- Rh(111) (clean surface), ordered monolayer of the phosphonic acid C11H26NO3P (R-PO(OH)2 → RPO3H* + ½ H2, R = 11-aminoundecyl): optB88-vdW on rev-vdW-DF2 geometries (remark: this kind of calculation missed its lab check) surface coverage that minimizes the energy per molecule (out of 3.22, 4.02 and 4.6) 4.02 molecules/nm²
- HfAl2O5 glass, reaction Hf-O + NH3 → Hf-NH2 + H-O of one molecule with one Hf-O bond, at one 2 Å bond picked as typical, with the attacked Hf bonded to 7 O, and the leaving O to 1 Al and 2 Hf at angles of 103° and 121° to the bond, before the molecule comes: r²SCAN+rVV10 (remark: a learned potential made the glass) attacked-Hf Bader charge 2.61 e, partial charge (Bader) on the leaving O -1.42 e
- LaF3(0001), ligand transfer F* + Al(CH3)3 → CH3* + AlF(CH3)2, which hands CH3 to a top La atom (originally bonded to 9 F; already with 2 CH3 in place of as many F), 1.33 nm² cell: r²SCAN+rVV10 (remark: not checked against measurements) adsorption energy before reaction (negative if bound) -1.60 eV, E(adsorbed products) − E(separated reactants) -0.33 eV
- N DB with three Ga back bonds near the SiO2/GaN interfaces on the polar faces, 0.9 Å into the GaN from interface 2, the N face, (000-1), of GaN against SiO2, total charge 0, reaction: N-H + H′2 → N-H′ + HH′: RPBE (remark: one path at one site in one model; not checked against measurements) IS energy vs. isolated neutral passivated site + H2(g) 0.20 eV, transition-state energy relative to the isolated neutral passivated site and gas-phase H2 2.84 eV, final-state energy EFS measured from the neutral passivated site and gas-phase H2 at infinite separation 0.20 eV
- non-crystalline In-Zn oxide of metal composition In:Zn = 1:1, Zn atom (bonded to 3 O; to 4 O without the defect; 1.99 Å from the defect) at an O vacancy (charge 0; the missing O was bonded to 1 In and 3 Zn; nearest metals In at 1.9 Å, Zn at 2.0 Å, Zn at 2.3 Å, Zn at 2.4 Å and In at 2.9 Å): HSE06 on r²SCAN geometries (remark: such values missed their lab check; a learned potential made the glass; it may ionize in a larger cell) ⁶⁷Zn quadrupole coupling constant (C_Q) 12.8 MHz
- rhombohedral dibismuth triselenide, As interstitial defect: DFT-HSE06 dNN(As–Se) at q = +3 2.68 Å, dNN(As–Se) at q = -1 2.34 Å
- the reaction Ru(acac)3* → Ru(acac)2* + acac* on Ru(10-15) precovered with 5.9 O per nm², 1.69 nm² cell, acac: acetylacetonate: rev-vdW-DF2 (remark: this method missed its lab check on clean surfaces' barriers; the layer rearranges into a higher form than its reference, and a lower one may exist; the search may have missed a lower arrangement of the layer) reaction barrier measured from the adsorbed reactant 0.67 eV, apparent activation barrier, referenced to the gas-phase reactant -2.49 eV
- niobium trialuminide (space group #139), solute Mo atoms, Δμi ≤ 0 and vacancy E_f ≥ 0 as the only bounds on the rich limits, no limits from other compounds: RPBE on r²SCAN geometries (remark: the same calculation in r2SCAN missed its lab check; this route is in doubt) equilibrium Ea for Al-vacancy-assisted diffusion from the ground-state site, Nb-rich 3.08 eV, Al-rich equilibrium activation enthalpy of diffusion via V_Al, with its most stable site as the zero of energy 5.87 eV
- bixbyite In2O3 (space group Ia-3), C on O's site, net spin 1 μB at charge +3 and 0 μB at charge +2: DFT-r2SCAN (remark: it has rearranged away from the named sites; a lower state was found; one charge is never the lowest (negative U); the host also self-traps holes; such barriers missed their lab check, and real ones can be far lower) classical hole capture barrier at charge +2 from the configuration coordinate diagram 0.00 eV
- Ge (space group Fd-3m), ordered alloy with Se on 1 of 16 Ge sites, neutral Ge15Se cell of symmetry F-43m, in tension along [111], other stresses relaxed: DFT-r2SCAN d(Ge–Se) of the most stretched bond at tensile strain ε = 12.5% 3.103 Å, d(Ge–Se) of the most stretched bond at tensile strain ε = 15% 3.243 Å, d(Ge–Se) of the most stretched bond at tensile strain ε = 16.2% 3.322 Å, d(Ge–Se) of the most stretched bond at tensile strain ε = 17.5% 3.408 Å, d(Ge–Se) of the most stretched bond at tensile strain ε = 20% 3.606 Å, d(Ge–Se) of the most stretched bond at tensile strain ε = 22.5% 3.867 Å
- gaseous GaCl2(iPr-amd), name: dichloro(N,N'-diisopropylacetamidinato)gallium: binary-encounter-Bethe (BEB) theory on G0W0 levels//ωB97X-D3(BJ) (remark: not checked against measurements) total electron impact ionisation cross-section at 70 eV 35.5 Å², total electron impact ionisation cross-section at 100 eV 34.5 Å², total electron impact ionisation cross-section at 200 eV 27.6 Å², total electron impact ionisation cross-section at 500 eV 16.4 Å², total electron impact ionisation cross-section at 1000 eV 10.1 Å²
- AlN(0001) with 3/4 ML of F (1 ML = one per top-layer Al atom), Cl atom (bonded to Zr, and to Al of the surface; one of 2 alike) of intact adsorbed ZrCl4, surface coverage 1.00 nm⁻²: PBEsol ΔSCF on r²SCAN+rVV10 geometries (remark: not checked against measurements; the slab has an unscreened polarization field; a bond of the surface opens) EB(Cl 2p3/2) − EB(Cl 2p3/2, Cl bonded to Zr in ZrCl4 gas) -0.45 eV
- bare Ir(111), ordered monolayer of the carboxylic acid C12H22O2 (R-COOH → RCOO* + ½ H2, R = undec-10-enyl), 4.49 molecules per nm², 2 per cell: optB88-vdW on rev-vdW-DF2 geometries (remark: not checked against measurements; noisy by about 0.05 eV) bare-substrate work function 5.77 eV
- •Ge≡Ge3 defect near the GeO2/Ge(001) interface, 1.5 Å into the Ge from interface 2, total charge 0, reaction: Ge• + HCl → Ge-Cl + H: LC-ωPBE (remark: one path at one site in one model; an end point may not be fully relaxed; not checked against measurements) ΔE_rxn (separated reactants → separated products) 1.68 eV
- (101)-oriented alpha-cristobalite SiO2 with 4.9 Q3 Si-OH surface sites per nm², band of the Si-O stretch of OH bonded to Si (mixed with the bend of OH bonded to Si; the lower in wavenumber of 2 such; 2 modes per cell) at the reacting site after the step O-SiH2I* + H2O → O-SiH2(OH)* + HI (earlier: SiH2I2 binds at O-H and loses I as HI), supercell cross-section 1.6 nm²: rev-vdW-DF2 (remark: not checked against measurements; the product may have lower forms) infrared band strength per cell for out-of-plane polarisation 61 km/mol
- gaseous WHEt4, name: tetraethylhydridotungsten: ωB97M-V//ωB97X-D3(BJ) (remark: not checked against measurements; a ground state's spin is unsure) adiabatic electron affinity (rearranged anion) 0.77 eV
- diamond (carbon), Ge on a lattice site next to a vacancy, charge 0, spin 1, about D3d symmetry, nucleus: C with 4 C at 1.54 to 1.56 Å, 2.46 Å from the atom with the most spin, mean of 6 alike: DD-PBE0 on HSE06 geometries ¹³C isotropic hyperfine parameter a_iso 4.87 MHz, axial component b of the carbon-13 hyperfine tensor (A∥ = a + 2b) 1.16 MHz, site spin magnetisation (Voronoi-cell integration) 0.016 electrons
- bare (110)-oriented RuAl surface, ordered monolayer of the phosphonic acid C11H23O3P (R-PO(OH)2 → RPO3H* + ½ H2, R = undec-10-enyl), grafting density 3.99 molecules/nm², 1 per simulation cell: r²SCAN+rVV10 on rev-vdW-DF2 geometries (remark: not checked against measurements; r2SCAN+rVV10's magnetism here may be an artefact) ΔE_rxn per molecule (vs uncoated surface + gas, negative if favourable) -2.86 eV, bare-substrate work function 4.80 eV
- bare β-Si3N4(0001), Si atom (bonded to 4 F, and to N of the surface) of intact adsorbed SiF4, coverage 0.67 per nm²: r²SCAN ΔSCF on r²SCAN+rVV10 geometries (remark: not checked against measurements; the surface is metastable, as it has a lower form; partly dissociated, with a bond stretched by over 18%; at best metastable, as a reacted form is lower) Si 2p3/2 core-level shift with respect to Si bound to 4 F atoms in gaseous SiF4 -1.00 eV, Si 2p3/2 XPS shift due to initial-state effects, relative to Si with 4 bonded F neighbors in SiF4 vapor 1.39 eV, Si 2p3/2 BE shift due to final-state effects, referenced to Si with 4 bonded F neighbors in SiF4 vapor -2.39 eV
- H_i defect in amorphous In-Mg-Zn oxide, cation ratio In:Mg:Zn = 3:1:2, site average: HSE06 (relaxed in HSE06) + transition-state theory with r²SCAN prefactors (remark: a learned potential made the glass; not checked against measurements) log10 proton-transfer rate constant (s⁻¹) at 100 °C, O–H···O → O···H–O, lowest-barrier hop, q = +1 6.4, log10 proton-transfer rate constant (s⁻¹) at 250 °C, O–H···O → O···H–O, lowest-barrier hop, q = +1 8.2, log10 proton-transfer rate constant (s⁻¹) at 400 °C, O–H···O → O···H–O, lowest-barrier hop, q = +1 9.1
- alpha-beryllium monoxide, Gd on the Be site: DD-RSH-CAM dNN(Gd–O) at q = -2 2.13 Å, off-center distance of the Gd dopant, charge state -2 0.42 Å, dNN(Gd–O) at q = -3 2.14 Å, off-center distance of the Gd dopant, charge state -3 0.41 Å, dNN(Gd–O) at q = -5 2.13 Å, off-center distance of the Gd dopant, charge state -5 0.30 Å
- •Si≡Si3 defect near the HfO2/Si(001) interface, 0.7 Å into the Si from interface 2, the lower (001) face of Si against HfO2, total charge 0, reaction: Si-H + H2O → Si-OH + H2: DFT-HSE06 (remark: one path at one site in one model; an end point may not be fully relaxed; not checked against measurements) IS energy vs. isolated neutral passivated site + H2O(g) -0.46 eV
- gaseous Ru(Me-amd)(CO), name: carbonyl(N,N'-dimethylacetamidinato)ruthenium: G0W0@ωB97X-D3(BJ)//ωB97X-D3(BJ) (remark: not checked against measurements) EB of occupied level 19 (numbered from the HOMO, degenerate levels grouped) 14.6 eV, EB of occupied level 20 (numbered from the HOMO, degenerate levels grouped) 15.6 eV, EB of occupied level 21 (numbered from the HOMO, degenerate levels grouped) 16.2 eV, EB of occupied level 22 (numbered from the HOMO, degenerate levels grouped) 17.3 eV, EB of occupied level 23 (numbered from the HOMO, degenerate levels grouped) 17.8 eV, EB of occupied level 24 (numbered from the HOMO, degenerate levels grouped) 21.1 eV
- m-HfO2(001) on a-SiO2, Hf atom (bonded to 6 O at 2.05 to 2.30 Å; 2.1 Å from the defect's centre; 4.1 Å into the monoclinic HfO2 from the interface) at an O vacancy (charge 0; 5.9 Å into the monoclinic HfO2 from the interface) in a stack: DFT-HSE06 (remark: one small model of the interface) ground-state IAO charge of Hf 1.30 e